Relaxed structures from a DFT study of Te on As's site at the perfect screw dislocation in GaAs (F-43m)

They can include metastable forms and reference structures, such as a clean host or a free molecule. Learned potentials proposed many of the starting structures, and made any amorphous part.

The defect in the dipole's cell (As287Ga288Te, charge +1), relaxed in r2SCAN:
576
Lattice="21.2493 -19.6576 2.0034 20.655 19.6576 -2.0062 0 0 16.0337" pbc="T T T"
Ga 30.099 10.242 -0.968
As 27.771 9.472 -0.751
Ga 13.839 6.883 -0.678
As 13.843 9.337 -0.748
As 25.458 6.185 -0.561
Ga 16.156 10.17 -0.599
Ga 23.12 10.263 -0.566
As 16.155 12.626 -0.564
Ga 25.427 13.561 -0.59
As 18.509 6.122 -0.506
Ga 20.817 6.965 -0.487
As 20.808 9.42 -0.53
As 23.112 12.719 -0.506
Ga 18.463 13.47 -0.475
Ga 18.538 3.67 -0.361
As 18.441 15.925 -0.328
Ga 20.741 16.782 -0.298
Ga 40.744 0.402 0.021
As 20.666 19.232 -0.032
Ga 5.792 0.484 0.111
Ga 29.996 0.554 0.319
As 25.7 -3.657 0.386
Ga 14.123 -2.955 0.381
As 5.691 2.923 0.384
Ga 36.181 3.683 0.413
Ga 28.013 -2.814 0.47
Ga 8.007 3.694 0.619
As 11.853 -3.881 0.693
Te 33.671 2.719 0.667
As 8.011 6.16 0.733
As 30.402 -6.954 0.837
Ga 11.81 -6.295 0.773
Ga 31.261 6.967 0.909
As 10.336 9.396 0.982
As 31.288 9.421 0.985
As 9.458 -6.963 1.123
Ga 10.331 6.935 1.062
Ga 32.711 -6.162 1.196
As 28.926 6.263 1.224
Ga 12.666 10.165 1.208
As 32.696 -3.674 1.29
As 12.727 2.782 1.329
Ga 28.931 3.847 1.291
Ga 26.609 10.285 1.296
As 15.017 6.087 1.373
As 17.324 9.375 1.423
As 24.292 9.457 1.422
As 26.614 12.745 1.366
Ga 14.982 13.434 1.427
Ga 7.04 -2.765 1.528
Ga 15.031 3.63 1.519
As 21.987 6.156 1.525
Ga 17.331 6.919 1.475
Ga 24.296 7.002 1.451
Ga 19.635 10.215 1.475
As 19.625 12.671 1.525
Ga 21.934 13.515 1.522
As 4.739 -3.638 1.586
Ga 35.038 -2.967 1.581
As 26.653 2.906 1.574
As 10.713 -0.568 1.659
As 19.708 2.849 1.679
Ga 22.008 3.701 1.665
As 21.899 15.967 1.679
As 34.901 -0.516 1.903
Ga 12.947 0.368 1.917
Ga 26.603 0.436 1.893
As 17.503 -0.454 2.022
As 24.338 -0.397 1.98
Ga 2.289 0.44 2.003
Ga 19.795 0.403 1.968
Ga 37.229 0.364 1.992
As 6.958 -0.331 2.095
As 20.017 -16.806 2.29
Ga 22.322 -15.95 2.306
As 22.197 -3.69 2.286
Ga 17.571 -2.904 2.274
Ga 24.497 -2.837 2.323
As 22.289 -13.497 2.444
As 19.926 -6.982 2.441
Ga 22.236 -6.142 2.445
As 15.27 -3.752 2.403
As 37.198 2.806 2.409
Ga 4.54 3.732 2.406
Ga 17.653 -12.719 2.491
Ga 24.602 -12.66 2.517
As 17.628 -10.269 2.543
As 24.596 -10.203 2.546
Ga 19.944 -9.435 2.491
Ga 15.281 -6.203 2.538
As 15.325 -13.543 2.59
As 26.911 -6.906 2.605
As 29.265 -3.631 2.609
Ga 10.612 -2.913 2.612
Ga 26.909 -9.362 2.679
As 9.177 3.011 2.721
Ga 12.964 -9.471 2.76
As 12.969 -7.025 2.774
Ga 29.242 -6.104 2.783
Ga 30.02 0.603 2.924
As 32.459 6.191 2.874
Ga 32.332 3.779 3.015
Ga 30.103 10.258 3.045
Ga 9.077 0.607 3.067
As 11.524 6.105 3.135
As 33.919 -7.04 3.196
Ga 8.285 -6.094 3.191
Ga 11.526 3.637 3.229
As 30.043 3.014 3.29
Ga 13.841 6.912 3.335
Ga 27.767 7.021 3.289
As 13.832 9.374 3.265
As 27.777 9.473 3.275
As 8.314 -3.626 3.363
Ga 31.56 -2.926 3.354
Ga 16.152 10.182 3.41
Ga 23.118 10.254 3.443
As 16.146 12.639 3.445
Ga 25.424 13.552 3.41
As 18.503 6.11 3.502
As 25.459 6.191 3.451
Ga 20.812 6.957 3.519
As 20.806 9.412 3.477
As 23.112 12.709 3.499
Ga 18.455 13.48 3.535
As 36.226 -3.769 3.569
Ga 3.544 -2.832 3.648
As 16.217 2.808 3.583
Ga 18.527 3.655 3.648
Ga 25.48 3.737 3.565
Ga 38.525 -2.912 3.692
As 23.181 2.889 3.687
As 18.427 15.937 3.684
Ga 20.729 16.79 3.717
As 38.456 -0.457 3.943
As 27.901 -0.335 3.877
As 3.387 -0.394 3.99
As 20.96 -0.423 3.996
Ga 16.264 0.37 3.966
Ga 23.236 0.44 3.967
Ga 40.753 0.401 3.998
As 20.637 19.239 3.992
As 13.937 -0.484 4.068
Ga 5.655 0.44 4.075
Ga 33.88 0.361 4.05
As 23.486 -16.77 4.287
Ga 18.857 -15.995 4.336
As 18.739 -3.725 4.292
Ga 21.038 -2.871 4.262
As 31.656 -0.576 4.318
Ga 18.765 -6.177 4.44
As 25.69 -3.64 4.39
Ga 14.079 -2.927 4.388
Ga 27.991 -2.773 4.446
As 5.712 2.908 4.394
As 18.808 -13.539 4.475
As 25.765 -13.473 4.527
Ga 21.123 -12.693 4.458
As 21.109 -10.238 4.498
Ga 23.425 -9.398 4.534
As 16.455 -7.016 4.529
As 23.413 -6.941 4.474
Ga 35.986 3.652 4.466
Ga 16.463 -9.467 4.566
Ga 25.728 -6.1 4.564
Ga 14.159 -12.745 4.662
Ga 28.079 -12.656 4.699
As 14.148 -10.298 4.714
As 28.078 -10.203 4.705
As 11.744 -3.661 4.679
As 33.687 2.777 4.699
Ga 8 3.832 4.68
Ga 11.758 -6.144 4.774
As 7.989 6.253 4.756
Ga 30.403 -9.428 4.934
As 30.411 -6.972 4.85
Ga 31.254 6.989 4.954
As 10.339 9.409 4.992
As 31.279 9.435 5.003
As 9.448 -6.939 5.139
Ga 10.335 6.951 5.069
Ga 32.763 -6.305 5.195
Ga 12.666 10.177 5.25
As 32.803 -3.886 5.274
As 28.945 6.179 5.256
Ga 26.597 10.296 5.305
As 12.721 2.732 5.367
Ga 28.909 3.718 5.396
As 15.013 6.069 5.377
As 17.324 9.369 5.426
As 24.288 9.451 5.432
As 26.597 12.746 5.378
Ga 14.98 13.44 5.445
Ga 7.06 -2.808 5.502
Ga 15.028 3.605 5.535
As 21.981 6.157 5.533
Ga 17.327 6.911 5.481
Ga 24.289 6.996 5.464
Ga 19.636 10.214 5.48
As 19.63 12.672 5.526
Ga 21.941 13.519 5.526
As 4.746 -3.654 5.584
Ga 35.071 -2.961 5.582
As 26.613 2.924 5.599
Ga 9.042 0.554 5.672
As 19.708 2.849 5.684
Ga 22.008 3.704 5.669
As 21.913 15.974 5.679
As 35.139 -0.505 5.92
Ga 19.779 0.401 5.945
Ga 26.735 0.484 5.864
As 17.498 -0.461 5.97
As 6.833 -0.389 6.024
As 24.434 -0.381 5.986
Ga 2.279 0.439 6.048
Ga 37.382 0.378 6.012
Ga 12.852 0.327 6.132
As 20.021 -16.81 6.303
Ga 22.322 -15.957 6.312
As 22.21 -3.682 6.303
Ga 17.562 -2.908 6.268
Ga 24.511 -2.824 6.341
As 15.263 -3.759 6.383
As 37.198 2.813 6.389
Ga 4.536 3.73 6.389
As 22.291 -13.503 6.451
Ga 17.642 -12.726 6.505
Ga 24.603 -12.662 6.526
Ga 19.942 -9.434 6.503
As 19.93 -6.979 6.455
Ga 15.279 -6.21 6.534
Ga 22.242 -6.137 6.457
As 15.322 -13.556 6.624
As 17.627 -10.272 6.557
As 24.591 -10.208 6.554
As 26.9 -6.93 6.606
As 29.221 -3.656 6.586
Ga 12.961 -9.471 6.74
Ga 26.91 -9.388 6.681
As 12.96 -7.02 6.722
As 9.172 2.867 6.652
Ga 29.22 -6.115 6.78
Ga 10.61 -3.014 6.826
Ga 32.416 3.659 6.831
As 31.642 -0.592 6.908
As 32.454 6.121 6.868
As 10.697 -0.59 7.083
As 11.509 6.098 7.137
Ga 30.095 10.254 7.062
Ga 8.264 -6.102 7.213
Ga 31.558 -3.022 7.159
Ga 11.481 3.636 7.204
As 33.913 -7.027 7.264
Ga 13.84 6.883 7.338
Ga 27.757 7.033 7.268
As 13.844 9.337 7.267
As 27.768 9.477 7.271
As 8.271 -3.647 7.403
As 30.111 2.878 7.351
Ga 16.157 10.169 7.415
As 16.157 12.625 7.446
Ga 25.427 13.562 7.427
As 18.509 6.121 7.511
As 25.456 6.186 7.46
Ga 20.817 6.965 7.53
As 20.809 9.42 7.487
Ga 23.12 10.263 7.451
As 23.113 12.719 7.511
Ga 18.464 13.471 7.54
As 36.215 -3.762 7.595
Ga 3.562 -2.825 7.649
As 16.241 2.814 7.599
Ga 25.463 3.732 7.612
Ga 38.514 -2.91 7.715
As 23.164 2.888 7.697
Ga 18.538 3.669 7.655
As 18.443 15.927 7.684
Ga 20.742 16.783 7.718
Ga 33.798 0.326 7.846
Ga 23.224 0.438 7.941
As 38.451 -0.461 8.013
As 3.488 -0.381 8.001
As 20.931 -0.42 7.99
As 27.78 -0.389 7.965
Ga 16.428 0.379 7.97
Ga 40.734 0.403 8.039
As 20.667 19.232 7.98
As 14.188 -0.505 8.056
Ga 5.792 0.484 8.127
As 23.479 -16.768 8.301
Ga 18.844 -15.985 8.338
As 18.723 -3.72 8.297
Ga 21.024 -2.868 8.266
Ga 29.985 0.557 8.316
Ga 18.754 -6.174 8.447
As 25.698 -3.658 8.403
Ga 14.123 -2.953 8.398
As 5.693 2.922 8.4
Ga 35.979 3.615 8.448
As 18.813 -13.535 8.482
As 25.767 -13.472 8.539
Ga 21.125 -12.693 8.463
As 21.111 -10.24 8.505
Ga 23.424 -9.401 8.543
As 16.441 -7.012 8.538
As 23.412 -6.947 8.484
Ga 28.01 -2.812 8.485
Ga 16.449 -9.467 8.575
Ga 25.726 -6.112 8.571
As 33.673 2.731 8.638
Ga 8.008 3.694 8.636
Ga 14.127 -12.735 8.666
Ga 28.074 -12.634 8.743
As 14.125 -10.276 8.725
As 28.077 -10.184 8.73
As 11.854 -3.879 8.711
As 8.011 6.159 8.749
Ga 11.81 -6.292 8.793
Ga 30.41 -9.417 8.946
As 30.403 -6.951 8.853
Ga 31.275 6.968 8.938
As 10.336 9.395 8.998
As 31.287 9.423 9.008
As 9.456 -6.954 9.145
Ga 10.331 6.934 9.079
Ga 32.711 -6.157 9.211
As 28.933 6.261 9.244
Ga 12.666 10.164 9.223
As 32.697 -3.67 9.302
As 12.727 2.782 9.346
Ga 28.936 3.84 9.323
Ga 26.607 10.289 9.317
As 15.017 6.088 9.389
As 17.324 9.375 9.439
As 24.291 9.459 9.441
As 26.613 12.748 9.385
Ga 14.984 13.43 9.435
Ga 7.04 -2.765 9.546
Ga 15.031 3.63 9.536
As 21.985 6.156 9.543
Ga 17.331 6.919 9.491
Ga 24.293 7.004 9.471
Ga 19.635 10.215 9.491
As 19.625 12.671 9.54
Ga 21.934 13.515 9.539
As 4.739 -3.637 9.602
Ga 35.03 -2.936 9.589
As 26.653 2.908 9.599
As 10.713 -0.568 9.675
As 19.705 2.849 9.697
Ga 22.003 3.701 9.684
As 21.9 15.967 9.695
As 34.891 -0.487 9.904
Ga 12.947 0.368 9.934
Ga 26.598 0.439 9.914
As 17.503 -0.454 10.04
As 24.335 -0.398 9.998
Ga 2.289 0.44 10.018
Ga 19.795 0.403 9.986
Ga 37.218 0.374 10.015
As 6.958 -0.331 10.111
As 20.01 -16.806 10.308
Ga 22.315 -15.95 10.323
As 22.195 -3.692 10.303
Ga 17.571 -2.904 10.291
Ga 24.495 -2.838 10.34
As 15.27 -3.751 10.42
As 37.17 2.815 10.401
Ga 4.541 3.731 10.421
As 22.287 -13.498 10.46
Ga 17.628 -12.738 10.508
Ga 24.6 -12.661 10.533
Ga 19.936 -9.442 10.508
As 19.923 -6.988 10.458
Ga 22.233 -6.145 10.461
As 15.31 -13.581 10.61
As 17.621 -10.283 10.56
As 24.594 -10.204 10.563
As 26.91 -6.908 10.621
Ga 15.281 -6.203 10.556
As 29.263 -3.634 10.624
Ga 10.612 -2.911 10.63
Ga 26.908 -9.364 10.695
As 9.177 3.012 10.738
Ga 12.962 -9.469 10.78
As 12.969 -7.022 10.792
Ga 29.24 -6.106 10.799
Ga 32.464 3.645 10.755
Ga 30.016 0.605 10.922
As 32.473 6.109 10.861
Ga 9.077 0.607 11.084
Ga 30.104 10.259 11.062
As 33.92 -7.042 11.209
Ga 8.284 -6.09 11.212
Ga 11.526 3.637 11.246
As 11.524 6.104 11.152
As 30.121 3.009 11.275
Ga 27.77 7.02 11.3
As 13.832 9.373 11.281
As 27.778 9.473 11.293
As 8.313 -3.622 11.382
Ga 31.56 -2.933 11.364
Ga 13.841 6.912 11.351
Ga 16.152 10.182 11.425
Ga 25.423 13.553 11.428
As 18.501 6.111 11.519
As 25.46 6.192 11.468
Ga 20.81 6.958 11.536
As 20.805 9.413 11.494
Ga 23.116 10.256 11.46
As 16.145 12.638 11.458
As 23.11 12.711 11.517
As 36.231 -3.774 11.562
As 16.216 2.808 11.6
Ga 25.474 3.738 11.581
Ga 18.455 13.478 11.55
Ga 38.528 -2.912 11.705
Ga 3.545 -2.832 11.665
As 23.177 2.889 11.705
Ga 18.525 3.655 11.665
As 18.429 15.935 11.697
Ga 20.73 16.789 11.732
As 27.904 -0.337 11.893
As 38.466 -0.456 11.951
As 3.388 -0.393 12.006
As 20.959 -0.424 12.015
Ga 16.264 0.37 11.983
Ga 23.234 0.44 11.985
Ga 33.885 0.351 12.047
Ga 40.76 0.401 12.012
As 20.641 19.239 12.007
As 13.937 -0.484 12.085
Ga 5.656 0.44 12.091
As 23.488 -16.77 12.3
Ga 18.831 -15.995 12.343
As 18.738 -3.727 12.309
Ga 21.037 -2.873 12.279
As 31.657 -0.583 12.315
As 25.689 -3.642 12.406
Ga 14.078 -2.927 12.405
As 5.712 2.908 12.41
As 18.804 -13.54 12.489
As 25.765 -13.474 12.543
Ga 21.119 -12.695 12.473
As 21.107 -10.239 12.514
As 16.454 -7.02 12.545
As 23.411 -6.942 12.49
Ga 18.763 -6.179 12.456
Ga 27.989 -2.775 12.458
Ga 35.988 3.649 12.462
Ga 16.459 -9.472 12.58
Ga 23.422 -9.399 12.55
Ga 25.726 -6.102 12.58
As 33.683 2.778 12.643
Ga 14.141 -12.754 12.656
Ga 28.078 -12.657 12.715
As 14.145 -10.306 12.73
As 28.077 -10.205 12.721
As 11.744 -3.66 12.696
Ga 8.001 3.832 12.696
Ga 11.757 -6.143 12.792
As 7.989 6.253 12.773
As 30.41 -6.976 12.866
Ga 31.272 6.955 12.924
Ga 30.403 -9.432 12.951
As 10.339 9.407 13.009
As 31.284 9.411 13.006
Ga 10.335 6.949 13.086
As 9.448 -6.939 13.158
Ga 32.762 -6.314 13.209
As 32.803 -3.897 13.285
As 28.955 6.169 13.26
Ga 12.666 10.174 13.267
Ga 26.597 10.296 13.32
As 12.72 2.732 13.384
Ga 28.927 3.706 13.36
As 15.012 6.069 13.394
As 17.323 9.371 13.443
As 24.287 9.452 13.449
As 26.597 12.746 13.395
Ga 7.06 -2.807 13.52
As 21.981 6.158 13.55
Ga 17.326 6.912 13.499
Ga 24.288 6.997 13.478
Ga 19.635 10.214 13.498
As 19.629 12.672 13.544
Ga 14.983 13.43 13.463
Ga 21.94 13.519 13.544
As 4.745 -3.652 13.602
Ga 35.084 -3.004 13.579
As 26.624 2.922 13.603
Ga 15.027 3.605 13.552
Ga 9.042 0.554 13.69
As 19.706 2.849 13.701
Ga 22.006 3.705 13.685
As 21.912 15.975 13.697
As 35.176 -0.55 13.879
Ga 26.739 0.483 13.876
As 17.497 -0.462 13.987
As 6.832 -0.388 14.042
As 24.438 -0.381 14.003
Ga 19.778 0.401 13.962
Ga 37.408 0.363 14.029
Ga 12.851 0.327 14.149
Ga 2.282 0.44 14.065
As 20.023 -16.808 14.301
Ga 22.324 -15.956 14.322
As 22.21 -3.682 14.319
Ga 17.561 -2.909 14.285
As 15.262 -3.761 14.4
Ga 24.512 -2.824 14.357
As 37.232 2.81 14.369
Ga 4.536 3.73 14.404
As 22.292 -13.503 14.465
Ga 17.64 -12.726 14.517
Ga 24.603 -12.663 14.542
Ga 19.942 -9.434 14.519
As 19.93 -6.979 14.471
Ga 15.277 -6.212 14.55
Ga 22.242 -6.137 14.473
As 15.321 -13.559 14.623
As 17.626 -10.273 14.572
As 24.59 -10.209 14.57
As 26.897 -6.934 14.623
As 29.215 -3.667 14.602
Ga 12.959 -9.476 14.75
Ga 26.909 -9.391 14.697
As 12.959 -7.024 14.738
As 9.172 2.867 14.67
Ga 32.347 3.675 14.668
Ga 29.217 -6.125 14.796
Ga 10.609 -3.014 14.843
As 31.617 -0.623 14.903
As 32.458 6.122 14.871
As 10.696 -0.59 15.101
Ga 8.264 -6.102 15.23
Ga 31.552 -3.054 15.172
Ga 11.481 3.636 15.221
As 11.508 6.098 15.155
As 33.913 -7.03 15.281
As 30.097 2.864 15.343
Ga 27.76 7.028 15.269
As 8.27 -3.647 15.421
As 36.219 -3.773 15.611
As 16.241 2.814 15.616
Ga 25.469 3.731 15.617
Ga 38.518 -2.922 15.73
Ga 3.561 -2.824 15.667
As 23.169 2.888 15.71
Ga 33.822 0.082 15.808
As 38.462 -0.47 16.031
As 3.487 -0.381 16.02
As 20.932 -0.42 16.006
As 27.791 -0.39 15.978
Ga 16.428 0.379 15.986
Ga 23.225 0.438 15.956
As 14.187 -0.506 16.073
As 23.479 -16.767 16.314
Ga 18.876 -15.98 16.341
As 18.723 -3.72 16.314
Ga 21.024 -2.868 16.282
As 18.818 -13.531 16.495
Ga 21.13 -12.69 16.478
As 21.113 -10.237 16.521
As 23.413 -6.946 16.501
Ga 18.754 -6.174 16.463
As 25.767 -13.472 16.555
Ga 16.45 -9.467 16.589
Ga 23.426 -9.4 16.56
As 16.441 -7.012 16.554
Ga 25.728 -6.112 16.588
Ga 14.137 -12.739 16.658
As 14.125 -10.279 16.738
As 28.077 -10.185 16.747
Ga 28.075 -12.634 16.76
Ga 30.41 -9.419 16.964
